1. InB₄O₆ (space group R3̄): r2SCAN meta-GGA modulus of rigidity (G) 19 GPa, Young's modulus (Y) 49 GPa
2. MgCaTe₂ (space group R3̄m): GLLB-SC theoretical ΔE_g (smallest vertical gap minus band gap, GLLB-SC) 0.82 eV
3. Ce₃SbN (space group P6₃/mmc): r2SCAN meta-GGA modulus of rigidity (G) 35 GPa, Young's modulus (Y) 86 GPa
4. Co2AlSi2 (space group P-3m1), (0001) surface, slab: large: the study of adsorption in BEEF-vdW (on RPBE's structures) σ(E_ads) of COOH from the BEEF-vdW ensemble 0.25 eV, σ(E_ads) of HCOO from the BEEF-vdW ensemble 0.26 eV, BEEF-vdW ensemble standard deviation of E_ads(COOH) − E_ads(HCOO) 0.27 eV
5. Pd₆PaNa(101) surface (space group P4/mmm): r2SCAN meta-GGA work function 3.76 eV
6. Hg₄Rh (space group Im3̄m): r²SCAN+rVV10 formation energy per atom -0.06 eV per atom
7. Fe₆Ba₄O₁₂Te (space group I4̄3m): r²SCAN+U+rVV10 K_0 67 GPa
8. Ir₈Ti₂CsSb₂ (space group Amm2): r2SCAN meta-GGA net magnetization 0.00 μ_B/atom
9. Ta₇Ni₃O₂₀(001) surface (space group P1̄): r2SCAN meta-GGA work function 4.02 eV
10. Ta₇RuLa₈O₃₁N (space group P1): r2SCAN meta-GGA K_0 133 GPa
11. Ir3PdSi2 (space group P-4m2): r2SCAN meta-GGA theoretical band-gap energy 0.00 eV
12. HgBa₂Na₂Po₂Te (space group R3̄m): HSE06 hybrid DFT theoretical smallest valence-to-conduction band separation at the same k-point 1.74 eV
13. Pt₂Ho₃ (space group P4/mbm): r2SCAN meta-GGA cell volume per atom 23.0 Å³/atom
14. ZrIr (space group Pmma), (110) surface: r2SCAN meta-GGA work function 3.99 eV
15. Bi₈Co₇Zr₈ (space group F4̄3m), neutral Zr-site vacancy, under zirconium-rich conditions: r2SCAN meta-GGA energy of formation 0.46 eV
16. Pt₂Ni₃Co (space group P3̄m1): r2SCAN meta-GGA mass per unit volume 13.75 g/cm^3, decomposition energy (negative if stable) 96 meV/atom, energy of cohesion 5.02 eV per atom, DOS at E_F 0.84 per eV per atom
17. CuAu-ordered CuInS2 (space group P-4m2): r2SCAN meta-GGA K_0 74 GPa [experiment: CuInS2 (chalcopyrite, I-42d): bulk modulus 71.1 GPa]
18. SO₃ (space group P2₁2₁2₁): HSE06 hybrid DFT theoretical smallest valence-to-conduction band separation at the same k-point 7.56 eV
19. Sc₂PbS₄ (space group Pnma): r2SCAN meta-GGA mass per unit volume 4.65 g/cm^3, decomposition energy (negative if stable) -5 meV/atom, energy of cohesion 5.01 eV per atom [experiment: Sc2PbS4 (orthorhombic): density 4.711 g/cm³ (X-ray density)]
20. Ba3AuI5 (space group P-6m2): r²SCAN+rVV10 mass per unit volume 5.82 g/cm^3, decomposition energy (negative if stable) 55 meV/atom, energy of cohesion 3.79 eV per atom
21. AlBe₃AsTe₃ (space group P3m1), H at an interstitial site: the study of a defect (r²SCAN+rVV10, against HSE06's band edges) formation energy of the defect with the Fermi level at mid-gap, under growth conditions that favour it 1.39 eV
22. Co₈Ge₇B (space group Pm): r2SCAN meta-GGA mass per unit volume 8.16 g/cm^3, decomposition energy (negative if stable) 132 meV/atom, energy of cohesion 4.43 eV per atom, DOS at E_F 0.41 per eV per atom
23. B3AsP2 (space group Cc): HSE06 hybrid DFT theoretical band-gap energy 1.88 eV
24. Al₂BiLaO₆ (space group Pmc2₁): HSE06 hybrid DFT theoretical band-gap energy 5.11 eV